Computed values

We ran PET-MAD-S 1.6 (machine-learned potential) on GaIn₂P₃ (#119) and found that its formation energy from the elements is -0.40 eV/atom.
We ran PET-OMAD-S (machine-learned potential) on BInN₂ (#156) and found that its formation energy from the elements is 0.05 eV/atom.